PBEsol run on CuCaAs (space group P-6m2, hexagonal), neutral vacancy on the calcium sublattice (V_Ca), 24-atom cell finished: density of states within about 0.4 eV of the Fermi level = 0.290 states/eV per atom
PBEsol run on GaRu (space group P4/mmm, tetragonal), neutral vacancy on the gallium sublattice (V_Ga), under -1.5% of biaxial strain in the (001) plane, 32-atom cell finished: density of states within about 0.4 eV of the Fermi level = 0.948 states/eV per atom